Calculated properties

| crystal | space group | theory | refractive index at long wavelengths | electronic permittivity | refractive index at 589 nm | Abbe number | onset of direct absorption at 1 per μm [eV] | computed onset above band gap [eV] |
|---|---|---|---|---|---|---|---|---|
| Tl4HgU3O12 | Im-3m | r²SCAN shifted to the HSE06 gap | 2.34 | 5.46 | 2.44 | 16 | 3.39 | 0.62 |